First-principles data

Q: What does hybrid DFT (HSE06) give for F substituting for O (site 2 of 2) in Mg5VO6 (space group C2/m) (1 in 18)?
A: The length of lattice vector a is 5.203 Å, the b-axis length is 9.044 Å, the lattice constant c is 5.178 Å, the avg. dopant–NN distance (6 neighbors) is 2.231 Å and the lattice volume change on a per-atom basis is 1.843 %.

Q: What does DFT (r2SCAN) give for In$_{6}$P$_{2}$AsSb$_{3}$ (space group Pmm2)?
A: The length of lattice vector a is 4.435 Å, the b-axis length is 4.435 Å and the lattice constant c is 18.74 Å.

Task: estimate the DFT (r2SCAN) result for the Hg$_\text{Al}$ defect (4-fold site) in Ba$_{3}$Sr$_{2}$Al$_{5}$Sn (space group P-6m2) (sublattice concentration 1/20).
Answer: length of lattice vector a 6.004 Å, lattice constant c 11.02 Å, avg. dopant–NN distance (4 neighbors) 2.764 Å and lattice volume change on a per-atom basis 0.533 %

Task: estimate the DFT (r2SCAN) result for ScMo$_{3}$Fe$_{8}$ (space group P3m1) (remark: doubtful).
Answer: length of lattice vector a 4.844 Å and lattice constant c 7.886 Å

Task: estimate the DFT (PBEsol) result for Co (space group Fm-3m).
Answer: length of lattice vector a 3.461 Å, calculated density 9.445 g/cm3, average nearest-neighbor distance ⟨d$_{NN}$⟩ 2.447 Å and minimum distance between any two atoms 2.447 Å
In the lab, it shows a = 3.548 Å (β (fcc), 298 K) and a density of 8.8 g/cm³ (fcc, 298 K).

Task: estimate the DFT (r2SCAN) result for the P$_\text{C}$ defect (next to 3 Mo and 3 Ti) in Ti$_{5}$Mo$_{3}$C$_{2}$N$_{2}$ (space group C2) (sublattice concentration 1/6).
Answer: length of lattice vector a 5.972 Å, b-axis length 8.726 Å, lattice constant c 5.994 Å, avg. dopant–NN distance (6 neighbors) 2.279 Å and lattice volume change on a per-atom basis 2.837 %

Task: estimate the rev-vdW-DF2 result for YFeI (space group C2/m).
Answer: length of lattice vector a 6.780 Å, b-axis length 3.919 Å, lattice constant c 11.65 Å, calculated density 5.830 g/cm3, average nearest-neighbor distance ⟨d$_{NN}$⟩ 2.772 Å and average distance between Fe and its 3 nearest neighbours 2.263 Å

Task: estimate the DFT (r2SCAN) result for the Pb$_\text{Sn}$ defect (site 3 of 3) in Ca$_{2}$Ag$_{3}$AlSn$_{4}$ (space group C222) (sublattice concentration 1/12).
Answer: length of lattice vector a 6.256 Å, b-axis length 6.290 Å, lattice constant c 12.36 Å, avg. dopant–NN distance (5 neighbors) 2.838 Å and lattice volume change on a per-atom basis 0.576 %